HSE06@PBE gives MgZn3Cl8 (Immm) a calculated energy gap of 4.40 eV. DFT (PBEsol) gives CsKCa2Sb2 (#47) a calculated density of 3.107 g/cm3, an average nearest-neighbor distance ⟨dNN⟩ of 3.311 Å, a unit cell dimension a of 4.289 Å, a unit-cell parameter b of 6.789 Å, a c lattice constant of 9.097 Å and an average first-shell bond length around the Sb site of 3.180 Å. DFT (PBEsol) predicts that GeSi2 (#74) (P = 3 GPa) (remark: without LO-TO splitting) has an ω_max(Γ) of 514 1/cm. DFT (PBEsol) gives D022 niobium trialuminide ([110], [001] shear strain component = +2.25%) a density of electronic states g(E) within roughly 0.2 eV on either side of the Fermi level of 0.133 states/eV per atom, a strain energy per atom of 2.702 meV/atom and a tangential stress of 2.462 GPa.